[HSE06 + Boltzmann transport with a constant relaxation time] V5Si3 in I4/mcm, r2SCAN structure (remark: the same calculation in r2SCAN missed its lab check on Hall coefficients for a constant mean free path; the mean Hall coefficient's sign depends on the scattering that is assumed): ordinary RH (B ∥ a, B → 0, 295 K) = -0.614 ×10⁻¹⁰ m³/C, ordinary part of the weak-field Hall coefficient at 295 K for H//c (RH < 0 if electron-like) = 2.92 ×10⁻¹⁰ m³/C, ordinary Hall coefficient R0 in the weak-field limit at 295 K, averaged over directions (negative for electron-like carriers) = 0.563 ×10⁻¹⁰ m³/C
[LAK + Boltzmann transport with a constant relaxation time] hexagonal dinickel germanide in P6₃/mmc, r2SCAN structure (remark: the same calculation in r2SCAN missed its lab check on Hall coefficients for a constant mean free path; the lattice has imaginary phonons at 295 K in one or more functionals): ordinary RH (B ∥ a, B → 0, 295 K) = 0.359 ×10⁻¹⁰ m³/C, ordinary part of the weak-field Hall coefficient at 295 K for H//c (RH < 0 if electron-like) = 1.96 ×10⁻¹⁰ m³/C, ordinary Hall coefficient R0 in the weak-field limit at 295 K, averaged over directions (negative for electron-like carriers) = 0.892 ×10⁻¹⁰ m³/C
[r2SCAN + Boltzmann transport with electron-phonon scattering] L12 Ni3Sn in Pm-3m (remark: this method missed its lab check on Hall coefficients for a constant mean free path): ordinary Hall coefficient R0 in the weak-field limit at 295 K (negative for electron-like carriers) = -20.5 ×10⁻¹⁰ m³/C, phonon-limited Hall mobility μH at 295 K = 58 cm2/V·s
[PBEsol + Boltzmann transport with a constant mean free path] orthorhombic Cu4 Lu3 Si4 in Immm, r2SCAN structure, axes a < b < c (remark: the same calculation in r2SCAN missed its lab check; a component's sign depends on the scattering that is assumed; so anisotropic that a polycrystal's value can lie far from the mean): ordinary RH (B ∥ a, B → 0, 295 K) = 9.10 ×10⁻¹⁰ m³/C, low-field ordinary Hall constant at 295 K for a field applied along the b direction (positive if hole-like) = 3.15 ×10⁻¹⁰ m³/C, ordinary part of the weak-field Hall coefficient at 295 K for H//c (RH < 0 if electron-like) = 12.5 ×10⁻¹⁰ m³/C, ordinary Hall coefficient R0 in the weak-field limit at 295 K, averaged over directions (negative for electron-like carriers) = 8.24 ×10⁻¹⁰ m³/C
[PBEsol + Boltzmann transport with a constant relaxation time] hexagonal Ba1 Si1 Zn1 in P6₃/mmc, r2SCAN structure (remark: the same calculation in r2SCAN missed its lab check on Hall coefficients for a constant mean free path; the mean Hall coefficient's sign depends on the scattering that is assumed; so anisotropic that a polycrystal's value can lie far from the mean): ordinary RH (B ∥ a, B → 0, 295 K) = -10.8 ×10⁻¹⁰ m³/C, ordinary part of the weak-field Hall coefficient at 295 K for H//c (RH < 0 if electron-like) = 33.8 ×10⁻¹⁰ m³/C, ordinary Hall coefficient R0 in the weak-field limit at 295 K, averaged over directions (negative for electron-like carriers) = 4.09 ×10⁻¹⁰ m³/C
[PBEsol + Boltzmann transport with a constant mean free path] L21 Ni₂ScAl, r2SCAN structure (remark: the same calculation in r2SCAN missed its lab check): ordinary Hall coefficient R0 in the weak-field limit at 295 K (negative for electron-like carriers) = 1.27 ×10⁻¹⁰ m³/C
[PBEsol + Boltzmann transport with a constant relaxation time] CrB-type YGe in Cmcm, r2SCAN structure, axes c < a < b (remark: the same calculation in r2SCAN missed its lab check on Hall coefficients for a constant mean free path; a component's sign depends on the scattering that is assumed; so anisotropic that a polycrystal's value can lie far from the mean): ordinary RH (B ∥ a, B → 0, 295 K) = -0.370 ×10⁻¹⁰ m³/C, low-field ordinary Hall constant at 295 K for a field applied along the b direction (positive if hole-like) = 5.41 ×10⁻¹⁰ m³/C, ordinary part of the weak-field Hall coefficient at 295 K for H//c (RH < 0 if electron-like) = 8.17 ×10⁻¹⁰ m³/C, ordinary Hall coefficient R0 in the weak-field limit at 295 K, averaged over directions (negative for electron-like carriers) = 4.40 ×10⁻¹⁰ m³/C
[r2SCAN + spin-orbit coupling + Boltzmann transport with a constant relaxation time] cubic Cd1 O4 Pd3 in Pm3̄n, r2SCAN structure (remark: the same calculation in r2SCAN missed its lab check on Hall coefficients for a constant mean free path; it has a gap, or nearly one, in some functional, so may be no metal; the mean Hall coefficient's sign depends on the scattering that is assumed): ordinary Hall coefficient R0 in the weak-field limit at 295 K (negative for electron-like carriers) = -23.4 ×10⁻¹⁰ m³/C
[PBEsol + Boltzmann transport with a constant relaxation time] C14 ScOs₂, r2SCAN structure (remark: the same calculation in r2SCAN missed its lab check on Hall coefficients for a constant mean free path; a component's sign depends on the scattering that is assumed; so anisotropic that a polycrystal's value can lie far from the mean): ordinary RH (B ∥ a, B → 0, 295 K) = 0.903 ×10⁻¹⁰ m³/C, ordinary part of the weak-field Hall coefficient at 295 K for H//c (RH < 0 if electron-like) = -1.89 ×10⁻¹⁰ m³/C, ordinary Hall coefficient R0 in the weak-field limit at 295 K, averaged over directions (negative for electron-like carriers) = -0.026 ×10⁻¹⁰ m³/C
[r2SCAN + spin-orbit coupling + Boltzmann transport with a constant mean free path] CaF2-type PtGa₂, r2SCAN structure (remark: the same calculation in r2SCAN missed its lab check): ordinary Hall coefficient R0 in the weak-field limit at 295 K (negative for electron-like carriers) = 0.563 ×10⁻¹⁰ m³/C
[LAK + Boltzmann transport with a constant mean free path] hexagonal Rh5 Y1 in P6/mmm, r2SCAN structure (remark: the same calculation in r2SCAN missed its lab check): ordinary RH (B ∥ a, B → 0, 295 K) = 0.588 ×10⁻¹⁰ m³/C, ordinary part of the weak-field Hall coefficient at 295 K for H//c (RH < 0 if electron-like) = 1.40 ×10⁻¹⁰ m³/C, ordinary Hall coefficient R0 in the weak-field limit at 295 K, averaged over directions (negative for electron-like carriers) = 0.859 ×10⁻¹⁰ m³/C
[r2SCAN + spin-orbit coupling + Boltzmann transport with a constant relaxation time] LiPd2Tl in I4/mmm, r2SCAN structure (remark: the same calculation in r2SCAN missed its lab check on Hall coefficients for a constant mean free path; the mean Hall coefficient's sign depends on the scattering that is assumed; so anisotropic that a polycrystal's value can lie far from the mean): ordinary RH (B ∥ a, B → 0, 295 K) = -0.879 ×10⁻¹⁰ m³/C, ordinary part of the weak-field Hall coefficient at 295 K for H//c (RH < 0 if electron-like) = 0.978 ×10⁻¹⁰ m³/C, ordinary Hall coefficient R0 in the weak-field limit at 295 K, averaged over directions (negative for electron-like carriers) = -0.260 ×10⁻¹⁰ m³/C
[r2SCAN + Boltzmann transport with a constant mean free path] TiRuSi in Pnma, r2SCAN structure, axes b < a < c (remark: this method missed its lab check; the mean Hall coefficient's sign depends on the scattering that is assumed): ordinary RH (B ∥ a, B → 0, 295 K) = 7.55 ×10⁻¹⁰ m³/C, low-field ordinary Hall constant at 295 K for a field applied along the b direction (positive if hole-like) = -18.6 ×10⁻¹⁰ m³/C, ordinary part of the weak-field Hall coefficient at 295 K for H//c (RH < 0 if electron-like) = -22.3 ×10⁻¹⁰ m³/C, ordinary Hall coefficient R0 in the weak-field limit at 295 K, averaged over directions (negative for electron-like carriers) = -11.1 ×10⁻¹⁰ m³/C
[HSE06 + Boltzmann transport with a constant mean free path] tetragonal Bi8 I1 Ni8 S1 in P4, r2SCAN structure (remark: the same calculation in r2SCAN missed its lab check; a component's sign depends on the scattering that is assumed; so anisotropic that a polycrystal's value can lie far from the mean): ordinary RH (B ∥ a, B → 0, 295 K) = 1.93 ×10⁻¹⁰ m³/C, ordinary part of the weak-field Hall coefficient at 295 K for H//c (RH < 0 if electron-like) = -12.0 ×10⁻¹⁰ m³/C, ordinary Hall coefficient R0 in the weak-field limit at 295 K, averaged over directions (negative for electron-like carriers) = -2.73 ×10⁻¹⁰ m³/C
[LAK + Boltzmann transport with a constant mean free path] RbTe2O6 in Fd-3m, r2SCAN structure (remark: the same calculation in r2SCAN missed its lab check; its Fermi surface is small, so slight doping could change this greatly; the mean Hall coefficient's sign depends on the scattering that is assumed): ordinary Hall coefficient R0 in the weak-field limit at 295 K (negative for electron-like carriers) = 48.0 ×10⁻¹⁰ m³/C
[r2SCAN + Boltzmann transport with a constant mean free path] cubic yttrium hexaboride in Pm3̄m, r2SCAN structure (remark: this method missed its lab check): ordinary Hall coefficient R0 in the weak-field limit at 295 K (negative for electron-like carriers) = -2.29 ×10⁻¹⁰ m³/C